DFT results

ωB97M-V//ωB97X-V gives gaseous Ni(NH2)2Cl2 (remark: spin-contaminated; a species has a lower, rearranged form) a singlet–triplet energy difference (triplet minus singlet) of 8.5 kJ/mol and an energy of the quintet relative to the singlet of 26.5 kJ/mol.